K2CuIrH6 (space group P-3m1) by mBJ (remark: doubtful) => hole effective mass mh* harmonically averaged over directions 4.726 m₀
monoclinic CuLi₅O₄ (space group C2/m, monoclinic) by PBEsol+U (remark: doubtful) => hole effective mass mh* harmonically averaged over directions 2.999 m₀
rhombohedral Al₇P₂As₃Sb₂ (space group R3m, rhombohedral) by r²SCAN => hole effective mass mh* harmonically averaged over directions 0.294 m₀
rhombohedral Li₂RbAs (space group R3̄m, rhombohedral) by WC => hole effective mass mh* harmonically averaged over directions 0.296 m₀, G_VRH 13.32 GPa, VRH Young's modulus 32.52 GPa, C11 66.19 GPa, C12 10.15 GPa
cubic SnIrV (space group F4̄3m, cubic) by GGA-PBEsol (remark: doubtful) => hole effective mass mh* harmonically averaged over directions 0.423 m₀
orthorhombic ZrGeS₃Se (space group Cmc2₁, orthorhombic) by r2SCAN+D3(BJ) => hole effective mass mh* harmonically averaged over directions 0.523 m₀
hexagonal CdLaMg₂P₃ (space group P6₃/mmc, hexagonal) by r2SCAN+SOC => hole effective mass mh* harmonically averaged over directions 0.304 m₀
rhombohedral AuLiH₂ (space group R3̄m, rhombohedral) by SCAN => hole effective mass mh* harmonically averaged over directions 0.109 m₀
rhombohedral ordered TiPtGe₀.₅Si₀.₅ (space group R3m, rhombohedral) by WC => hole effective mass mh* harmonically averaged over directions 0.700 m₀
Sc2Se3 (space group Pnma) by rVV10 (remark: doubtful: the gap is so narrow that the bands may be inverted) => hole effective mass mh* harmonically averaged over directions 0.554 m₀
triclinic ordered Mg₀.₂₅Zn₀.₇₅GeAs₂ (space group P1, triclinic) by r²SCAN => hole effective mass mh* harmonically averaged over directions 0.138 m₀, maximum zone-centre phonon frequency ω_max of the modelled cell 316.1 cm^-1, enthalpy of mixing ΔH_mix from the Pna21 end members ZnGeAs₂ and MgGeAs₂ 6.390 meV/atom
triclinic ScInLi₂Se₃S (space group P1, triclinic) by r2SCAN+SOC => hole effective mass mh* harmonically averaged over directions 1.112 m₀
Ca4GeTe5 (space group I4) by v2-sregTM => hole effective mass mh* harmonically averaged over directions 0.741 m₀
orthorhombic Ga₂InP₂Sb (space group Imm2, orthorhombic) by MS2 (remark: doubtful) => hole effective mass mh* harmonically averaged over directions 0.130 m₀
rhombohedral InRbO₂ (space group R3̄m, rhombohedral) by r²SCAN (remark: doubtful) => hole effective mass mh* harmonically averaged over directions 1.359 m₀
monoclinic InZnAgS₃ (space group Cm, monoclinic) by HISS+SOC (remark: doubtful) => hole effective mass mh* harmonically averaged over directions 1.006 m₀
orthorhombic PbHfGe₂O₈ (space group Pmmm, orthorhombic) by vdW-DF3-opt1 => hole effective mass mh* harmonically averaged over directions 1.573 m₀
monoclinic ScIn₂YN₄ (space group Pm, monoclinic) by GGA-PBEsol => hole effective mass mh* harmonically averaged over directions 1.522 m₀, G_VRH 40.82 GPa, VRH Young's modulus 110.6 GPa, Poisson's ratio from the Hill-averaged bulk and shear moduli 0.354, longitudinal acoustic velocity (polycrystalline average) 5.690 km s⁻¹
K3HF2 (space group P-3m1) by GGA-PBEsol (remark: doubtful) => hole effective mass mh* harmonically averaged over directions 4.038 m₀
triclinic ordered InAl₀.₅Ga₀.₅BP₃ (space group P1, triclinic) by r²SCAN => hole effective mass mh* harmonically averaged over directions 0.266 m₀, maximum zone-centre phonon frequency ω_max of the modelled cell 689.6 cm^-1, enthalpy of mixing ΔH_mix from the Cm end members InGaBP₃ and InAlBP₃ 0.099 meV/atom
monoclinic Al₂Si₂O₇ (space group C2/m, monoclinic) by r2SCAN+D3(BJ)-ATM (remark: doubtful) => hole effective mass mh* harmonically averaged over directions 1.927 m₀
tetragonal ordered Cd₀.₂₅Hg₀.₅Mg₀.₂₅Te (space group I4̄, tetragonal) by r²SCAN => hole effective mass mh* harmonically averaged over directions 0.177 m₀
orthorhombic SnSrBaS₄ (space group Ama2, orthorhombic) by r²SCAN (remark: doubtful) => hole effective mass mh* harmonically averaged over directions 0.781 m₀
monoclinic Ta₂LuYO₈ (space group C2, monoclinic) by SCAN => hole effective mass mh* harmonically averaged over directions 1.815 m₀
BeAg2TiSe4 (space group I-42m) by GGA-PBEsol => hole effective mass mh* harmonically averaged over directions 2.241 m₀, G_VRH 11.29 GPa, VRH Young's modulus 32.02 GPa, C11 78.62 GPa, C12 61.58 GPa
rhombohedral ordered Sn₀.₅Ge₀.₅S₀.₅Te₀.₅ (space group R3m, rhombohedral) by mTASK => hole effective mass mh* harmonically averaged over directions 0.067 m₀
monoclinic Sn₂SrBr₅Cl (space group Cm, monoclinic) by AM05 (remark: doubtful) => hole effective mass mh* harmonically averaged over directions 1.786 m₀
Li2GeSSe2 (space group Cmc21) by r²SCAN (remark: doubtful) => hole effective mass mh* harmonically averaged over directions 1.022 m₀
Ba3SiS5 (space group I4/mcm) by r²SCAN => hole effective mass mh* harmonically averaged over directions 0.685 m₀
TaPtIn (space group F-43m) by MS2 => hole effective mass mh* harmonically averaged over directions 0.252 m₀
tetragonal TlBa₂SbO₆ (space group I4/m, tetragonal) by r²SCAN => hole effective mass mh* harmonically averaged over directions 1.584 m₀
tetragonal ordered K₀.₅Na₁.₅PtH₂ (space group P4̄m2, tetragonal) by MGGAC (remark: doubtful) => hole effective mass mh* harmonically averaged over directions 1.052 m₀